Relaxed structures from a DFT study of N on O's site next to a vacancy of O in MgO (Fm-3m)

They can include metastable forms, forms that only their symmetry keeps from distorting, and reference structures, such as a clean host or a free molecule. Many lattices were held, and may come from another functional. Learned potentials proposed many of the starting structures, and made any amorphous part.

A supercell with the defect (80 Mg, 1 N and 78 O atoms, charge +2, net moment 1 μB), relaxed in HSE06:
159
Lattice="4.2038 8.4076 -8.4076 8.4076 8.4076 4.2038 8.4076 -8.4076 4.2038" pbc="T T T"
O 8.412 4.201 -6.299
Mg 4.165 6.098 -6.312
N 6.218 6.392 -6.305
Mg 6.509 8.445 -6.297
O 8.404 12.606 -6.3
O 8.415 2.094 -4.192
Mg 10.514 2.099 -4.201
O 2.105 4.211 -4.21
Mg 4.2 4.173 -4.189
O 6.297 4.219 -4.204
Mg 8.408 4.204 -4.206
O 10.519 4.197 -4.195
O 4.207 6.344 -4.234
O 8.397 6.313 -4.202
Mg 10.517 6.311 -4.204
O 6.265 8.41 -4.226
Mg 8.439 8.411 -4.186
O 10.518 8.407 -4.204
Mg 12.613 8.408 -4.201
O 8.4 10.506 -4.211
Mg 10.517 10.504 -4.206
O 10.514 12.617 -4.2
O 12.61 14.749 -4.182
O 12.616 2.045 -4.149
Mg 6.308 6.309 -4.122
O 8.36 -0.001 -2.104
Mg 10.31 -0.001 -2.104
O 10.563 2.048 -2.104
O 2.091 2.097 -2.096
Mg 4.199 2.102 -2.098
O 6.296 2.107 -2.1
Mg 8.376 2.117 -2.104
O 14.661 2.059 -2.1
Mg 12.612 2.303 -2.103
O 4.198 4.208 -2.101
Mg 6.301 4.198 -2.091
O 8.411 4.197 -2.106
Mg 10.494 4.235 -2.105
Mg 14.729 4.236 -2.1
O 12.612 4.254 -2.103
O 6.295 6.311 -2.09
Mg 8.412 6.306 -2.095
O 10.505 6.311 -2.106
Mg 12.612 6.328 -2.102
O 14.719 6.312 -2.096
Mg 16.817 6.306 -2.098
O 8.397 8.407 -2.109
Mg 10.512 8.409 -2.103
O 12.612 8.408 -2.102
Mg 14.71 8.41 -2.1
O 16.827 8.409 -2.087
Mg 8.403 10.509 -2.104
O 10.498 10.499 -2.107
Mg 12.608 10.488 -2.102
O 14.718 10.506 -2.096
Mg 16.819 10.511 -2.096
O 12.587 12.547 -2.104
Mg 10.488 12.57 -2.104
Mg 14.721 12.582 -2.104
O 10.568 -0.005 -0.057
O 12.614 2.046 -0.055
Mg 6.305 -2.105 0.001
O 8.417 -2.095 -0.009
Mg 10.509 -2.104 0.003
O 2.06 -0.006 0.033
Mg 4.228 0.001 -0.011
O 6.305 -0.002 -0.002
Mg 8.379 -0.002 0.011
Mg 2.101 2.104 -0.002
O 4.193 2.097 0.009
Mg 6.306 2.103 0.001
O 8.42 2.091 -0.013
Mg 10.515 2.096 -0.006
Mg 14.713 2.106 0.005
Mg 4.202 4.2 0.006
O 6.306 4.201 0.002
Mg 8.409 4.197 -0.005
O 10.519 4.193 -0.013
Mg 12.611 4.236 0.013
O 14.704 4.198 -0.007
Mg 16.814 4.203 0
Mg 6.304 6.301 0.004
O 8.407 6.299 -0.011
Mg 10.51 6.31 -0.011
O 12.608 6.312 0.003
Mg 14.708 6.311 0
O 16.821 6.312 0.009
Mg 18.915 6.302 -0.005
Mg 8.41 8.409 -0.017
O 10.509 8.409 -0.009
Mg 12.611 8.41 -0.005
O 14.706 8.408 0.001
Mg 16.783 8.408 -0.015
Mg 10.507 10.507 -0.008
O 12.607 10.504 0.008
Mg 14.706 10.506 0.001
O 18.975 8.403 0.054
Mg 12.619 -0.008 0.197
Mg 6.308 -4.206 2.104
O 8.411 -4.21 2.108
Mg 10.508 -4.204 2.103
Mg 4.232 -2.11 2.107
O 6.313 -2.105 2.102
Mg 8.41 -2.101 2.1
O 10.517 -2.096 2.098
Mg 12.602 -2.121 2.144
O 4.265 0.024 2.105
Mg 6.324 0.003 2.105
O 8.422 -0.001 2.088
Mg 10.496 -0.001 2.133
Mg 14.727 0.009 2.141
Mg 4.244 2.123 2.104
O 6.321 2.11 2.1
Mg 8.413 2.1 2.096
O 10.521 2.092 2.091
Mg 12.611 2.117 2.135
O 14.702 2.099 2.097
Mg 6.311 4.204 2.101
O 8.414 4.205 2.099
Mg 10.51 4.193 2.089
O 12.606 4.197 2.095
Mg 14.709 4.202 2.104
O 16.817 4.209 2.098
O 6.313 6.311 2.108
Mg 8.402 6.285 2.06
O 10.501 6.309 2.087
Mg 12.614 6.306 2.095
O 14.703 6.3 2.103
Mg 16.782 6.288 2.1
O 18.96 6.355 2.1
O 8.41 8.406 2.053
Mg 10.526 8.414 2.061
O 12.6 8.407 2.11
Mg 14.694 8.408 2.099
O 12.61 -0.001 2.152
Mg 8.416 8.398 4.007
Mg 10.504 6.299 4.122
Mg 8.409 -4.17 4.188
O 10.501 -4.211 4.213
O 8.412 -2.095 4.198
Mg 10.509 -2.097 4.213
O 12.61 -2.107 4.217
O 10.511 0 4.212
Mg 12.609 0.001 4.225
O 14.713 0.002 4.208
O 8.414 2.094 4.195
Mg 10.511 2.096 4.21
O 12.612 2.107 4.215
Mg 14.713 2.109 4.208
O 16.813 2.108 4.195
Mg 8.407 4.169 4.185
O 10.502 4.212 4.2
Mg 12.61 4.206 4.212
O 14.712 4.206 4.205
Mg 16.814 4.206 4.201
O 12.592 6.311 4.207
Mg 14.702 0.001 6.28
O 14.726 2.094 6.319
Mg 16.816 2.117 6.275
